{"compound": "CsKAc2Cl8", "space_group": "Imma", "method": "PET-MAD-S 1.6 (machine-learned potential)", "aggregate shear-wave velocity VS [km/s]": 1.535, "θD from elastic constants [K]": 160.4}
{"compound": "(110) NaCl-type indium monoarsenide surface", "system": "8.0 Å film", "lab value": "InAs (F-43m): work function = 4.9 eV (single crystal, (110) face, cleaved facet)", "method": "GGA-PBEsol", "WF [eV]": 4.77}
{"compound": "Sc3Zn4Si2", "space_group": "P-62m", "system": "(10-10) surface, 22.2 Å film", "method": "SOGGA", "WF [eV]": 3.35}
{"compound": "HfZrCu3", "space_group": "Cmcm", "method": "LDA+SOC", "remark": "doubtful: it includes the strain energy of another functional's geometry", "E_form [eV atom⁻¹]": -0.13}